[DFT (PBEsol)] α-titanium carbosilicide, isolated O impurity: solution energy of O on the C site = -4.60 eV, ΔH_sol(O on C site) at saturation = 0.15 eV, relaxation volume of O on the C site = -2.6 Å^3
[r2SCAN meta-GGA] HfNb2C2 (hafnium niobium carbide) in Immm, no. 71, isolated O impurity: solution energy of O on the C site = -4.08 eV, ΔH_sol(O on C site) at saturation = 1.73 eV, relaxation volume of O on the C site = -1.9 Å^3
[r2SCAN meta-GGA] Ta3C (tantalum carbide) in R-3m, no. 166, isolated O impurity: solution energy of O on the C site = -3.74 eV, ΔH_sol(O on C site) at saturation = 0.63 eV, relaxation volume of O on the C site = -0.8 Å^3
[r2SCAN meta-GGA] C2SiV3 in P6_3/mmc, no. 194, isolated O impurity: solution energy of O on the C site = -2.57 eV, ΔH_sol(O on C site) at saturation = 1.82 eV, relaxation volume of O on the C site = 4.4 Å^3
[r2SCAN meta-GGA] TaNb5C4 in C2/m, dilute O solute: solution energy of O on the C site = -3.58 eV, ΔH_sol(O on C site) at saturation = 0.59 eV, relaxation volume of O on the C site = -0.7 Å^3
[r2SCAN meta-GGA] ZrTiC2 (zirconium titanium carbide) in R-3m, no. 166, isolated O impurity: solution energy of O on the C site = -5.73 eV, ΔH_sol(O on C site) at saturation = -0.31 eV, relaxation volume of O on the C site = -0.7 Å^3
[r2SCAN meta-GGA] 211 MAX phase vanadium aluminium carbide, isolated O impurity: solution energy of O on the C site = -3.54 eV, ΔH_sol(O on C site) at saturation = 1.62 eV, relaxation volume of O on the C site = -1.3 Å^3